DFT results

Compound & Symmetry & System & Theory & Remark & Result \\
\hline
WSi₂ & I4/mmm, no. 139 & C11b structure, under a constant hydrostatic pressure of 8 GPa, in tension along [100], other stresses relaxed, stress and strain counted from the hydrostatic state & DFT-r2SCAN & past the first instability in r2SCAN & minimum acoustic wave modulus ρv_min² (15% strain in tension) 25.7 GPa \\
Pt & Fm3̄m, no. 225 & in shear on (001) along [100], other stresses relaxed & DFT-r2SCAN & a lower, probably false magnetic state was set aside & minimum eigenvalue of the acoustic tensor at 4.4% shear strain 4.3 GPa \\
Rh & Fm3̄m, no. 225 & in biaxial tension in (110), equal strains in the plane, free along its normal & DFT-r2SCAN & run without spin, though a magnetic state lies lower at the highest stress & stiffness of the softest long-wavelength acoustic mode at 8% biaxial strain 56.9 GPa \\
AlNi & Pm3̄m, no. 221 & in compression along [110], other stresses relaxed & DFT-r2SCAN & - & ρv² of the softest acoustic phonon as q → 0 (compressive strain ε = 12%) 1.9 GPa \\